First-principles data

ScSi2 (I41/amd) by DFT (r2SCAN) => electronic DOS in a window of about ±0.2 eV centered on the Fermi energy 0.372 states/eV per atom